At the DFT-PBEsol level, Sn3Ge5C2 in Imm2 shows a calculated energy gap of 0.00 eV.

At the MS0 level, ScHfPd4Pt2 in P-4m2 shows a calculated energy gap of 0.00 eV.

According to r²SCAN+rVV10, the (110) monoclinic NiSn₆Bi surface in C2/m, no. 12 (thickness t = 3.4 Å) has a calculated energy gap of 0.00 eV.

At the DFT-PBEsol level, the (112̄0) rhombohedral Co₃AgCu₃ surface in R3m, no. 160 (thickness t = 6.4 Å) shows a calculated energy gap of 0.00 eV.

According to r²SCAN+D3(BJ), the (010) monoclinic CaMg₃Zn surface in P2₁/m, no. 11 (thickness t = 4.3 Å) has a calculated energy gap of 0.00 eV.

According to DFT-HSE06, orthorhombic CaY₂Au₂AgIn₃ in Imm2, no. 44 has a calculated energy gap of 0.00 eV.

At the DFT-HSE06 level, the (0001) hexagonal Ni₂Sn₃ surface in P6₃/mmc, no. 194 (thickness t = 6.2 Å) shows a calculated energy gap of 0.00 eV.

At the HSEsol level, a sheet of Sb6Se2Te7 in Cm (2 layers) shows a calculated energy gap of 0.69 eV.

According to BLYP, orthorhombic Ir₃Rh₂Cu₂ in Imm2, no. 44 has a calculated energy gap of 0.00 eV.

At the DFT-HSE06 level, a slab model of the (100) surface of Na₄InBr₅ (t_film ≈ 14 Å, surface ∥ parent {310}_cubic, outermost Na → Ag) shows a calculated energy gap of 2.01 eV.

At the DFT-r2SCAN level, the (001) orthorhombic YScIr surface in Pnma, no. 62 (thickness t = 8.6 Å) shows a calculated energy gap of 0.00 eV.

At the DFT-PBEsol level, the (100) monoclinic Pb₂HgS₃ surface in C2/m, no. 12 (thickness t = 12.0 Å) shows a calculated energy gap of 1.05 eV.

According to DFT-HSE06, the (100) tetragonal VCr₂Mn surface in I4/mmm, no. 139 (thickness t = 8.0 Å) has a calculated energy gap of 0.00 eV.

According to HISS, the (010) monoclinic ordered Mg₀.₅Cd₀.₅S₀.₅Se₀.₅ surface in Cm, no. 8 (thickness t = 8.3 Å) has a calculated energy gap of 3.64 eV.

According to DFT-HSE06, a (110) film of Zr2MnRh (about 11 Å thick) has a calculated energy gap of 0.00 eV.

At the DFT-HSE06 level, hexagonal PdAu₃ in P6₃/mmc, no. 194 shows a calculated energy gap of 0.00 eV.